According to r2SCAN meta-GGA, HfN₃Y₂(010) (space group Immm) has a work function φ of 1.54 eV. According to GGA-PBEsol, the (001) surface of NbAs (space group Pmmn) has a work function φ of 5.17 eV.